DFT results

With r2SCAN shifted to the HSE06 gap, we obtain for Na3Li(CO3)2 in C2/m a threshold energy for direct absorption of 1 per micrometer of 7.23 eV, a calculated offset of the absorption onset above the band gap of 0.94 eV, a threshold energy for direct absorption of 10 per micrometer of 8.27 eV, a linear absorption coefficient (direct transitions, 589 nm) of 0.00 per μm and a theoretical maximum power conversion efficiency of a 0.5 μm thick solar cell from direct absorption of 0.0 %.